Calculated properties

Calculations on PdV2O6 in C2/m, monoclinic with DFT-PBEsol yield a mean distance from the Pd site to its 4 nearest neighbours of 1.936 Å.